Computed values

We ran r²SCAN on rescaled PBEsol geometries on a freestanding (111) thin film (t = 0.23 nm) of Pt (space group Fm-3m) (1 monolayer, 300 K, transport along [1-21]) (remark: not checked against measurements) and found that its ballistic electrical conductance per unit width with a rigid -0.2 eV shift of the Fermi level is 8.91 G₀/nm, its ballistic electrical conductance per unit width with a rigid -0.1 eV shift of the Fermi level is 8.09 G₀/nm, its ballistic electrical conductance per unit width with a rigid +0.1 eV shift of the Fermi level is 6.95 G₀/nm and its ballistic electrical conductance per unit width with a rigid +0.2 eV shift of the Fermi level is 6.17 G₀/nm.

We ran optB88-vdW//rev-vdW-DF2 on the bond scission of adsorbed CH3OH that gives CH2OH* and H* on molybdenum (321) (remark: not checked against measurements) and found that its ΔEr (each adsorbed species calculated separately) is -0.57 eV.

We ran PBEsol + Boltzmann transport with a constant relaxation time on MoRhP (space group Pnma) (r2SCAN cell and atomic positions, with c > a > b) (remark: the same calculation in r2SCAN missed its lab check on Hall coefficients for a constant mean free path; the mean Hall coefficient's sign depends on the scattering that is assumed; so anisotropic that a polycrystal's value can lie far from the mean) and found that its ordinary RH (B ∥ a, B → 0, 295 K) is 12.2 ×10⁻¹⁰ m³/C, its ordinary Hall coefficient for B ∥ b and ωcτ ≪ 1 at 295 K (RH < 0 for electrons) is -11.3 ×10⁻¹⁰ m³/C, its low-field ordinary RH (295 K, H ∥ c) is 3.01 ×10⁻¹⁰ m³/C and its directional mean of the ordinary Hall coefficient for ωcτ ≪ 1 at 295 K (RH < 0 for electrons) is 1.29 ×10⁻¹⁰ m³/C.

When a Zn atom (bonded to 3 O; to 4 O without the defect; 2.16 Å from the defect) at an O vacancy (charge 0; the missing O was bonded to 1 In, 1 Ga and 2 Zn; nearest metals Ga at 1.5 Å, In at 1.9 Å, Zn at 2.2 Å, Zn at 2.5 Å and In at 3.5 Å) in amorphous InGaZnO4 generated with a cooling rate of 270 K/ps is calculated with HSE06 on r²SCAN geometries (remark: such values missed their lab check; a learned potential made the glass), the zinc-67 quadrupolar coupling C_Q is 44.3 MHz.

When Sn on Si's site next to a vacancy of O in alpha-quartz SiO2 (space group P3221) (net spin 1 μB at charge +1 and 0 μB at charge 0) is calculated with r2SCAN meta-GGA (remark: one charge is never the lowest (negative U); one vibration describes it poorly; from an extrapolated curve; such values missed their lab check), the Huang–Rhys factor for lattice relaxation after the charge-state change 0 → +1, evaluated in charge state +1 is 30.

We ran PBEsol on HSE06 geometries on interstitial H (charge +1; 1.6 Å into the amorphous Al2O3 from the interface; nearest its centre are H at 0.0 Å, O at 1.0 Å and O at 1.8 Å) in a stack of amorphous Al2O3 capped with amorphous ZrO2 (remark: atoms' shifts narrowly missed their lab check; one small model of the interface) and found that its O 1s ΔBE due to the defect (initial state, single atom, r = 1.0 Å from the defect centre) is 1.82 eV, its O 1s ΔBE due to the defect (initial state, single atom, r = 1.8 Å from the defect centre) is 0.37 eV, its defect-induced Al 2p core-level binding energy shift (initial-state approximation, single atom at 2.3 Å from the defect centre, lower-valued of 2 groups there) is 0.17 eV, its initial-state Al 2p BE shift due to the defect for the atom with the higher of 2 distinct values 2.3 Å from its center is 0.62 eV, its Al 2p ΔBE due to the defect (initial state, single atom, r = 2.5 Å from the defect centre) is 0.64 eV and its defect-induced O 1s BE shift without final-state effects (mean of 2 atoms 2.5 Å from the defect center) is 0.31 eV.

We ran LAK on r²SCAN geometries on an O atom (bonded to 1 In and 2 Ga; 3.63 Å from the defect) at interstitial H (charge +1; as a hydroxyl; nearest metals Ga at 2.3 Å, Zn at 2.4 Å, Ga at 2.5 Å, Zn at 2.7 Å and Ga at 2.9 Å) in a-InGaZnO (In:Ga:Zn = 1:2:1) (remark: such values missed their lab check; a learned potential made the glass) and found that its oxygen-17 quadrupolar coupling C_Q is 6.36 MHz.

We ran HSE06 on r²SCAN geometries on an O atom (neighbours Ga at 1.80 Å (which has 4 O), Zn at 1.91 Å (4 O), Zn at 2.00 Å (4 O); 2.57 Å from the defect) at interstitial H (charge 0; as H on metal; nearest metals Zn at 1.7 Å, Zn at 1.7 Å, Ga at 2.5 Å, Zn at 2.9 Å and In at 3.4 Å) in a-InGaZnO (In:Ga:Zn = 1:3:6) (remark: a learned potential made the glass; the structure isn't a minimum in HSE06; this form is never the stable one in HSE06) and found that its ¹⁷O isotropic hfcc is -9.0 MHz, its principal value of A(¹⁷O) with the smallest magnitude is 6.3 MHz, its ¹⁷O hyperfine principal value (intermediate in magnitude) is 6.4 MHz and its largest-magnitude principal component of the oxygen-17 hyperfine interaction is -39.8 MHz.

When polar orthorhombic (Pca21) Hf0.5Zr0.5O2 with Gd on 6.25% of the cation sites and compensating vacancies on 1.56% of the O sites ((111) film at -2% biaxial strain, one quasi-random Hf15Zr15Gd2O63 cell) is calculated with DFT-LDA (remark: not checked against measurements), the orientationally averaged static dielectric constant, clamped cell is 22.5, the static dielectric constant perpendicular to the film plane at constant strain is 23.0, the average high-frequency dielectric constant ε∞ is 5.28, the εa at fixed strain (static, long axis) is 19.3, the ε22(0), electronic plus ionic, at fixed strain is 23.6 and the κ along the polar axis c (static, fixed strain) is 24.7.

We ran scalar-relativistic r²SCAN on a free pair of neutral nitrogen and antimony atoms (lowest-energy state found, separate α and β spatial orbitals) and found that its expectation value of the total spin-squared operator S² at r = 0.15 Å is 2.00, its expectation value of the total spin-squared operator S² at r = 0.2 Å is 2.01, its expectation value of the total spin-squared operator S² at r = 0.25 Å is 2.01, its expectation value of the total spin-squared operator S² at r = 0.3 Å is 2.01, its expectation value of the total spin-squared operator S² at r = 0.35 Å is 2.01 and its expectation value of the total spin-squared operator S² at r = 0.4 Å is 2.01.

We ran transition-state theory on HSE06-D3(BJ)//r²SCAN+rVV10 on the reaction O-H* + (O)2AlMe* → (O)3Al* + CH4 (later ligand exchange; following O-H* + AlMe3 → O-AlMe2* + CH4 and then O-H* + O-AlMe2* → (O)2AlMe* + CH4; the grafted Al is bonded to one Al, two O and one OH of the surface) on α-Al2O3(0001), hydroxylated, 15.3 bridging OH groups/nm² (surface cell area 1.37 nm²) (remark: r2SCAN+rVV10 missed its lab check on barriers) and found that its base-10 logarithm of the barrier-crossing rate constant in s⁻¹ at 100 °C is -14.5, its base-10 logarithm of the barrier-crossing rate constant in s⁻¹ at 200 °C is -8.9, its base-10 logarithm of the barrier-crossing rate constant in s⁻¹ at 300 °C is -5.3 and its base-10 logarithm of the barrier-crossing rate constant in s⁻¹ at 400 °C is -2.7.

When a Cl atom (in Cl2HSi; bonded to Si; one of 2 alike) of reacted SiHCl3 (split into Cl2HSi (on Cu) and Cl (on Cu)) on pristine copper (111) substrate (areal coverage of 1.14 per square nanometer) is calculated with PBEsol ΔSCF on r²SCAN+rVV10 geometries (remark: not checked against measurements; other products may be lower), the Cl 2p3/2 core-electron binding energy shift (ΔCEBE) relative to Cl bound to Si in an isolated SiHCl3 molecule once the adsorbate-free substrate's work function is added is -2.72 eV.

We ran r²SCAN + T-matrix and Boltzmann transport on a vacancy on O's site in monoclinic HfO2 (space group P21/c) (fourfold O site, charge +2, no free-carrier scattering, 1e20 defects/cm³) (remark: this method missed its lab check on dopants that give free carriers; the defect's scattering is probably a little low; the host's anharmonic force constants fit less well than usual; a lower structure may have been missed; this charge state may not be the stable one) and found that its defect contribution to the mean phonon scattering rate at 1.5 THz is 4.2 ns⁻¹, its defect contribution to the mean phonon scattering rate at 2 THz is 19 ns⁻¹, its defect contribution to the mean phonon scattering rate at 3 THz is 86 ns⁻¹, its defect contribution to the mean phonon scattering rate at 4 THz is 81 ns⁻¹, its defect contribution to the mean phonon scattering rate at 6 THz is 81 ns⁻¹ and its defect contribution to the mean phonon scattering rate at 8 THz is 140 ns⁻¹.

When a Ga atom (bonded to 5 O; 3.15 Å from the defect) at interstitial H (charge +1; as a hydroxyl; nearest metals Zn at 2.4 Å, Ga at 2.6 Å, Ga at 2.6 Å, Zn at 2.8 Å and Zn at 2.8 Å) in a-Ga-Zn-O (cation ratio Ga:Zn = 5:1) is calculated with r2SCAN meta-GGA (remark: not checked against measurements; a learned potential made the glass; without the cell's charged background, about 0.2 eV higher per unit of positive charge; with the core hole its sign may differ), the initial-state chemical shift of the Ga 1s binding energy from its mean in the defect-free film is 0.12 eV and the Ga 1s binding energy shift in the initial-state approximation, relative to the same atom without the defect is 0.02 eV.

We ran LAK on r²SCAN geometries on an O atom (bonded to 1 In and 3 Zn at 1.94 to 2.12 Å) (the highest in coupling of 3 such) in a-In-Zn-O (cation ratio In:Zn = 1:2) (quenched sample no. 1, free of defects) (remark: such values missed their lab check; a learned potential made the glass) and found that its oxygen-17 quadrupolar coupling C_Q is 1.64 MHz.

We ran r²SCAN+rVV10//rev-vdW-DF2 on the surface step AlH(CH3)2Cl* + Cu* ⟶ AlH(CH3)Cl* + Cu(CH3)* on θ-CuAl2(001) terminated by Al (remark: this method puts whole depositions too far uphill; an adsorbate has partly split; the surface itself rearranges) and found that its ΔEr (each adsorbed species calculated separately) is 0.07 eV.

When the fcc Cu/fcc Ir (111) interface (minimum-energy structure of 3 small models, bottom layer first, surface-cell ratio 13:12, strain ≤ 1.7%, close-packed rows misoriented by 16°, random exchange of about 25 at.% between the two interface planes) is calculated with r²SCAN + Landauer transport (remark: this method missed its lab check on sharp joins of pure metals; the mixing is imposed, and needn't be stable), the Sharvin-corrected specific resistance is 0.680 fΩ m², the 1 − T̄ for electrons incident from the lower Cu (T̄ = mean transmission probability) is 35.0 %, the R̄ (incident from top Ir) is 63.1 % and the G/A (Landauer) is 0.7217 ×10¹⁵ S/m².

We ran r²SCAN+rVV10 on SF4 adsorbed on bare Si(100), with buckled dimers (p(2×2)) (coverage 0.85 per nm², reacted: split into SF (on Si) and 3 × F (on Si), 3 S-F bonds opened) (remark: this method missed its lab check; other products may be lower) and found that its reactive adsorption energy from the gas (negative if exothermic) is -8.70 eV.

We ran HSE06+rVV10 on r²SCAN+rVV10 geometries on one Pd atom on suspended single-layer 1T-SnS2 with a closest-spaced pair of V_S, one per face (remark: the same calculation in r2SCAN+rVV10 missed its lab check) and found that its binding energy at the most stable site, relative to the free atom (positive = bound) is 4.37 eV, its energy at the penetration transition state, referenced to the free atom is -2.75 eV, its ΔE at the most stable site, relative to an adatom on the defect-free sheet is -1.32 eV and its transition-state energy for passing through the sheet, relative to an adatom on the pristine sheet is 0.29 eV.

When the second transition state in the aqueous cleavage of the In-O bond of In(OH)2(H2O)-OGa(OH)2(H2O) (a cluster model of an oxide of In, Ga, Zn or Sn, such as IGZO or ITO) by HF (3 further explicit waters, etchant at 1 mol/L, a path on which the metal first binds the new group; at this point: In-O breaks) is calculated with ωB97M-V/SMD//B3LYP-D4, the WBI(In–O_leaving) is 0.06, the charge of the central In in Knizia's intrinsic atomic orbital scheme is 1.66 e and the IAO atomic charge on the departing O atom is -0.87 e.

When the Al/Rh-terminated RhAl(110) surface with adsorbed Al(N(CH3)2)2F is calculated with rev-vdW-DF2 (remark: this method missed its lab check), the energy of adsorption (negative = exothermic) is -2.75 eV and the reaction energy of formation from solid aluminum and the gases CH4, NH3, HF and H2 is -0.77 eV.

When magnesium- and silicon-codoped wurtzite GaN, with 16.7% and 16.7% of cation sites occupied, respectively (unstressed, disorder represented by a single Ga32Mg8Si8N48 quasirandom cell) is calculated with DFT-LDA (remark: not checked against measurements), the cell parameter a is 3.143 Å and the lattice parameter c is 5.093 Å.

We ran rev-vdW-DF2 on SiFI adsorbed on Si-terminated TaSi2(10-12) (remark: this method missed its lab check) and found that its formation energy with HF(g), SiH4(g), HI(g) and H2(g) as reference species is -2.53 eV.

When tetraisopropoxohafnium adsorbed on β-Si3N4(0001) with 6.0 OH and 6.0 NH per nm² (1.50 nm² cell) is calculated with r²SCAN+rVV10 (remark: not checked against measurements; the slab has a lower form), the E_ads of the molecule (negative = bound) is -1.71 eV.

When Hf0.5Zr0.5O2 (polar orthorhombic, Pca2_1) co-doped with Al on 3.12% and Y on 3.12% of cation sites, with charge-compensating vacancies on 1.56% of the O sublattice (unstressed, disorder represented by a single Hf15Zr15AlYO63 quasirandom cell) is calculated with r²SCAN+rVV10, the Q_Bader(Al), mean is 2.58 e, the Q_Bader(Hf), mean is 2.73 e, the Q_Bader(Zr), mean is 2.69 e, the Q_Bader(Y), mean is 2.25 e and the Q_Bader(O), mean is -1.37 e.

When a nearest-neighbor V_N–Al_Si pair in sinoite (Si2N2O) (charge +1, spin 1/2, about C1 symmetry, nucleus: N with 3 Si at 1.69 to 1.74 Å, 1.69 Å from the atom with the most spin) is calculated with HSE06 hybrid DFT (remark: this charge is never the stable one; not fully relaxed), the isotropic part of the nitrogen-14 hyperfine tensor is 12.5 MHz, the ¹⁴N dipolar HFCC A_dip (A∥ = A_iso + 2A_dip) is 2.87 MHz, the quadrupolar coupling constant CQ for nitrogen-14 is -2.26 MHz, the quadrupolar asymmetry parameter ηQ is 0.27, the local spin population from Voronoi analysis is 0.053 electrons and the s contribution to the site's PAW-sphere spin magnetisation is 0.005 electrons.

When the gas-phase ion-pair formation e⁻ + SnH3(NMe2) → SnH3⁻ + NMe2⁺ + e⁻ is calculated with ωB97M-V//ωB97X-D3(BJ) (remark: not checked against measurements; a ground state's spin is unsure; the ion is taken intact, though it has a lower isomer), the thermochemical threshold at 0 K is 9.47 eV.

When the gas-phase reaction TeMe(NMe2) → TeMe + NMe2 is calculated with a collision-limit estimate on ωB97M-V//PBE0-D3(BJ) (remark: not checked against measurements; spin-orbit coupling is treated only roughly), the maximum possible log10 k∞ at 200 °C, k∞ in s⁻¹ is 0.6, the maximum possible log10 k∞ at 300 °C, k∞ in s⁻¹ is 3.8 and the maximum possible log10 k∞ at 400 °C, k∞ in s⁻¹ is 6.0.

We ran ωB97M-V/SMD//B3LYP-D4 with no outer waters on ligand substitution in water (C6H4O2²⁻ + [In(H2O)6]³⁺ ⇌ [In(C6H4O2)(H2O)4]⁺ + 2 H2O) (ligand, in any protonation state: catecholate) (remark: this method missed its lab check; the method's mean absolute error on like measurements is 8.1 log units) and found that its common logarithm of the equilibrium binding constant at 25 °C is 38.8 and its standard reaction Gibbs energy at 25 °C is -221.2 kJ mol⁻¹.

When the gas-phase dissociation AlF3(PMe3) → AlF3 + PMe3 is calculated with r²SCAN-D4//ωB97X-D3(BJ) (remark: not checked against measurements), the dissociation energy at 0 K is 1.60 eV.

We ran optB88-vdW//rev-vdW-DF2 on the reaction Al(Me-amd)(CH3)* → Al(Me-amd)* + CH3* on Co(0001) (Me-amd: N,N'-dimethylacetamidinate) (remark: the same calculation in rev-vdW-DF2 missed its lab check) and found that its reaction barrier measured from the adsorbed reactant is 1.70 eV.

When an O atom (bonded to 1 Ga and 3 Zn; 3.19 Å from the defect) at an O vacancy holding one H (charge -1; as H on metal; the missing O was bonded to 1 Ga and 2 Zn; nearest metals Zn at 2.0 Å, Zn at 2.0 Å, Ga at 2.1 Å, In at 2.6 Å and Ga at 3.3 Å) in a-InGaZnO (In:Ga:Zn = 5:1:3) is calculated with r2SCAN meta-GGA (remark: such values missed their lab check; a learned potential made the glass; metals trap two of the electrons, and in HSE06 such forms are almost never as stable as charge +1), the oxygen-17 quadrupolar coupling C_Q is -1.49 MHz and the ηQ is 0.41.